Computed values

When SiC in P6_3/mmc, hexagonal is calculated with r²SCAN (remark: doubtful: it includes the strain energy of another functional's geometry), the energy relative to the R3m phase is 861.0 meV per atom.